Task: estimate the RPBE on rescaled r²SCAN geometries result for a freestanding 0.2 nm thick membrane with (112) surface orientation, made of diplatinum silicide (space group I4/mmm) (1 atomic layer) (remark: not checked against measurements).
Answer: excess energy with respect to bulk at 0 K 1.285 eV per atom and energy relative to bulk, normalised to the nominal surface area (T = 0 K) 1.32 J/m²

Task: estimate the r2SCAN meta-GGA result for a Zn atom (bonded to 4 O; 2.02 Å from the defect) at an O vacancy (charge +2; the missing O was bonded to 1 In and 3 Zn; nearest metals Zn at 2.0 Å, Zn at 2.2 Å, Zn at 2.5 Å, In at 2.6 Å and In at 3.3 Å) in non-crystalline In-Zn oxide of metal composition In:Zn = 1:5 (remark: not checked against measurements; a learned potential made the glass; without the cell's charged background, about 0.2 eV higher per unit of positive charge; with the core hole its sign may differ).
Answer: initial-state Zn 1s core-level binding energy shift relative to the Zn average in the defect-free film 0.15 eV and change in the atom's initial-state Zn 1s binding energy on introducing the defect 0.39 eV

Task: estimate the PBEsol ΔSCF on r²SCAN+rVV10 geometries result for a surface Hf atom (bonded to 3 O and 3 F, and to Cl of the adsorbate; 2.7 Å below the adsorbate-free surface's top heavy atom) beside intact adsorbed TaCl5 on a-HfO₂ with F coverage of 6.7 nm⁻² (coverage 0.84 per nm²) (remark: its lab check passed, but had no case like this; one small patch, and a learned potential made the glass; the surface is metastable, as it has a lower form; less sure for a transition metal in a compound).
Answer: Hf 4f7/2 chemical shift referenced to the substrate's own Hf 4f7/2 line 0.67 eV

Task: estimate the r²SCAN on HSE06 geometries result for iridium replacing silicon (IrSi) in beta-silicon nitride (charge -1, spin 1, about Cs symmetry, nucleus: Si with 4 N at 1.66 to 1.75 Å, 3.06 Å from the atom with the most spin, mean of 2 alike) (remark: the ground state is unsure).
Answer: spin density integrated over the atom's Voronoi cell 0.017 electrons

Task: estimate the r²SCAN+rVV10//rev-vdW-DF2 result for Ti(CH₃)Cl₃* + Si* → SiCl* + Ti(CH₃)Cl₂* on Ti₅Si₃(0001) (mixed Si/Ti termination) (remark: this method puts whole depositions too far uphill; run without spin, with rev-vdW-DF2's change with spin added; the program warned about an electronic state).
Answer: reaction energy for separately adsorbed reactants and products -0.38 eV

Task: estimate the PBEsol on r²SCAN+rVV10 geometries result for perovskite CaTiO3 with 6 Nd for Ca and 6 Al for Ti in 8 formula units (one quasi-random cell, stress-free, space group Pm, pseudocubic axes a ≤ b ≤ c) (remark: not checked against measurements).
Answer: ⟨Z*aa⟩ of Ca 2.48 e, mean Ca BEC along b 2.89 e, average c-axis Born charge of calcium 2.76 e, ⟨Z*aa⟩ of Nd 4.04 e, mean Nd BEC along b 4.20 e and average c-axis Born charge of neodymium 4.17 e

Task: estimate the ωB97X-D3(BJ) result for gaseous CoCp(CO)(py)⁺ (doublet, cation of: carbonyl(cyclopentadienyl)(pyridine)cobalt).
Answer: shortest Co–C bond length (central atom to ligand) 1.840 angstrom, longest center-to-ligand Co–C distance 2.134 angstrom, r(Co-N) 1.953 angstrom, C–Co–Ct angle (Ct = cyclopentadienyl centroid) 127 deg, θ(C–Co–N) 98 deg and Cp(centroid)–Co–N angle 131 deg

Task: estimate the r2SCAN meta-GGA result for a Ga atom (bonded to 4 O at 1.82 to 1.92 Å) (the 3rd highest in coupling of 3 such) in non-crystalline Ga-Zn oxide of metal composition Ga:Zn = 5:1 (defect-free, quenched sample 6) (remark: such values missed their lab check; a learned potential made the glass).
Answer: gallium-71 quadrupolar coupling C_Q -21.8 MHz and quadrupolar asymmetry 0.08

Task: estimate the r2SCAN meta-GGA result for the Nb vacancy on Nb/Si-terminated C40 NbSi2(11-20) (ideal cut, lowest-energy termination) (remark: not checked against measurements; a lower path may exist; may not be converged with the cell's size; this ideal face wouldn't be stable in equilibrium).
Answer: jump attempt frequency across [001] in Vineyard's harmonic transition state theory 570 THz and magnitude of the imaginary phonon frequency at the diffusion saddle point, across [001] 2.1 THz

Q: What does HISS give for a Ge vacancy with added 4 H near the interface of pseudomorphic Si0.5Ge0.5 on Si(001) (3.5 Å into the Si0.5Ge0.5 from interface 1) (remark: one site in one model; shallow levels aren't counted)?
A: The charge state with the lowest formation energy at every Fermi level in the Si₀.₅Ge₀.₅ gap is 0.00 e.

Task: estimate the HSE06 on r²SCAN geometries result for Si_Ga substitutional defect at a 30° Shockley partial with Sb core in gallium antimonide (space group F-43m) (Burgers vector 1/6⟨112⟩, line along ⟨110⟩, glide plane (111), core structure: glide set, with its core atoms paired along the line, one defect per 17.3 Å of line) (remark: the same calculation in r2SCAN missed its lab check in Si; includes the potential of a charged line, which depends on the cell; an electronic state is unsure).
Answer: binding energy to the dislocation in charge state +1 (positive = attractive) 0.06 eV

Q: What does r²SCAN+rVV10 give for gallium- and lanthanum-codoped wurtzite AlN, with 8.33% and 8.33% of cation sites occupied, respectively (stress-free, one quasi-random Al40Ga4La4N48 cell, uniform polarization reversal through the layered hexagonal structure)?
A: The volume per cation at the transition state is 21.46 Å^3, the saddle-point c/a ratio is 1.294 and the calculated band gap Eg (at the transition state) is 2.73 eV.

Q: What does r2SCAN meta-GGA give for niobium diffusion by exchange with a vacancy in ScAl (space group Pm-3m) (on Al's site, paired with a vacancy of Al) (remark: not checked against measurements)?
A: The vacancy–solute binding energy, positive for attraction is -0.15 eV.

Q: What does r²SCAN on r²SCAN+rVV10 geometries give for a Cl atom (bonded to 2 Al of the surface) of reacted TaCl5 (split into Cl4Ta (on Al and N) and Cl (on Al)) on bare, unpassivated (10-10) AlN (coverage 1.08 per nm²) (remark: other products may be lower)?
A: The Bader charge on Cl in the ground state is -0.83 e, the Cl Bader charge (core-hole state, incl. hole charge) is -0.05 e and the increase in the adsorbate's Bader electron population with the core hole (an overestimate of the charge transfer) is 0.14.

Q: What does TASK give for interstitial C atom in the vicinity of the a-Al₂O₃/a-InGaZn₄O₇ interface (1.8 Å into the amorphous InGaZn4O7 from interface 1, bonded to 3 O at charge +4, bonded to 1 O + 2 Zn at charge 0) (remark: one site in one model; shallow levels aren't counted; its depth differs with its charge)?
A: The stable charge state at the a-InGaZn₄O₇ VBM is 4 e and the charge state of lowest formation energy at the conduction band minimum of amorphous InGaZn₄O₇ is 2 e.

Task: estimate the r²SCAN-D4/SMD//B3LYP-D4 result for the oxidative attack of HO₂⁻ on the Si-C bond of Si(OH)₂F-CH₃ (a low-k organosilicate cluster model) in aqueous solution (3 further explicit waters, etchant at 1 mol/L, multistep oxidation) (remark: this method missed its lab check).
Answer: Gibbs free energy of association of the separated reactants into the reactant complex at 25 °C -21.6 kJ/mol, Gibbs energy of activation Δ‡G for TS1 measured from the isolated reactants (formation of the Si-O bond, 25 °C) 12.6 kJ/mol, free energy ΔG of the reaction intermediate referenced to infinitely separated reactants (adduct, 25 °C) -8.2 kJ/mol, free energy of the second transition state with respect to the isolated reactants, C–O bond making, Si–C bond breaking, O–O bond breaking and H transfer, 25 °C 45.6 kJ/mol and Gibbs energy ΔG of the post-reactive complex relative to the reactants at infinite separation (25 °C) -342.5 kJ/mol